1. decomposition of surface-bound CH₃C(CH)C(CH₂)CH₃ to surface-bound CH₃C(C)C(CH₂)CH₃ and hydrogen adatom on Ru(101̄5): rev-vdW-DF2 (remark: this method missed its lab check) forward activation barrier from the adsorbed reactant 0.21 eV
2. the reaction MoOCl3* → MoCl3* + O* on Mo(321): rev-vdW-DF2 (remark: this method missed its lab check; it probably has a faster way to split; a reactant or product has no intact minimum; further bonds break past the saddle) forward activation barrier from the adsorbed reactant 0.52 eV, apparent activation energy relative to the gas-phase reactant -5.93 eV